Calculated properties

With DFT-r2SCAN, we obtain for N at the O position (N_O) (5-fold site) in orthorhombic perovskite BaPbO₃ (sublattice concentration 1/18) a total magnetization of the cell of 1 Bohr magnetons and a highest spin moment of any atom of 0.863 Bohr magnetons.